compound & symmetry & functional & atomic volume [Å³ per atom] \\
\hline
CaAlMn2Bi4 & Pmm2 & DFT-PBEsol & 25 \\